## ZrNiBi (F-43m)
r²SCAN+rVV10 results
calculated energy band gap: 0.0 eV

## CuAlTe2 (I-42d), (110) surface
band alignment (HSE06, as a correction to r²SCAN+rVV10) results
HSE06 driving force for photocatalytic H₂ evolution at pH 7: 0.87 eV
VBM offset below the O₂/H₂O redox level at pH 7 (HSE06): 0.16 eV
HSE06 limiting driving force for water splitting at pH 7 on the most stable surface: 0.16 eV

## Ca2Ag2Al (Immm)
DFT-r2SCAN results
enthalpy of formation: -0.3 eV atom⁻¹

## Ni15Si24Bi (P3m1), (10-13) surface, no spin
DFT-r2SCAN results
γ_surf: 1.2 J m-2

## (0001) Y4Rh9Si5 surface (R-3m)
DFT-r2SCAN results
work function: 3.0 eV

## (01-18) Zr3NbC2N2 surface (R-3m)
DFT-r2SCAN results
remark: on (01−18), N next to Nb, H to N and Nb
energy barrier for NH3 dissociation from the molecularly adsorbed state (r²SCAN): 0.76 eV
r²SCAN transition state energy for dissociative chemisorption of NH3: -0.259 eV

## Ti4N (C2/m)
DFT-r2SCAN results
volume: 14 Å^3/atom

## trirutile-type magnesium tantalate
DFT-HSE06 results
remark: without LO-TO splitting
ω_max(Γ): 903 1/cm

## Dy3InSe2 (Immm)
r²SCAN+rVV10 results
enthalpy of formation: -1.6 eV atom⁻¹

## Zr6RuO (P-1)
DFT-r2SCAN results
calculated energy band gap: 0.0 eV

## (01-13) divanadium carbide surface (P-3m1)
DFT-r2SCAN results
γ_surf: 3.0 J m-2

## Y2RhGe (P21/m)
DFT-r2SCAN results
bulk modulus B0: 89 GPa

## AlSbI6 (C2/m), (31-1) surface
r²SCAN+rVV10 results
γ_surf: 0.1 J m-2

## wurtzite-stannite copper cadmium germanium sulfide (Pmn21)
DFT-r2SCAN results
r2SCAN high-frequency relative permittivity: 7.85

## In6SnBr8 (R-3), start: HSE06
G0W0 from HSE06 (with r²SCAN's spin-orbit coupling added) results
min. Eg^dir (G0W0+SOC, HSE06 start): 3.63 eV
Eg^dir − Eg (HSE06+G0W0, with SOC): 0.03 eV

## rock-salt CoO (Fm-3m)
r²SCAN+rVV10 results
calculated energy band gap: 0.8 eV

## Sc7SbS5 (Cmcm), (130) surface
DFT-r2SCAN results
work function: 3.1 eV

## Cd2AuGaSe4 (I-42m)
r²SCAN+rVV10 results
calculated energy band gap: 0.3 eV

## SmIr3B2 (P6/mmm), (11-21) surface
DFT-r2SCAN results
γ_surf: 1.9 J m-2

## (100) Gd3InO surface (Pm-3m)
r²SCAN+rVV10 results
γ_surf: 1.2 J m-2

## RbUBr6 (R-3)
r²SCAN+rVV10 results
enthalpy of formation: -1.6 eV atom⁻¹

## BaSr2(PO4)2 (R-3m)
DFT-HSE06 results
calculated minimum direct energy gap: 7.54 eV
calculated E_gap with SO coupling: 7.36 eV

## V2InN (P63/mmc), neutral vacancy on the In sublattice
DFT-PBEsol results
total magnetic moment difference (cell with one vacancy minus perfect cell): 0.00 Bohr magnetons

## SrPt4As6 (C2/c)
DFT-HSE06 results
calculated minimum direct energy gap: 0.51 eV
calculated E_gap with SO coupling: 0.49 eV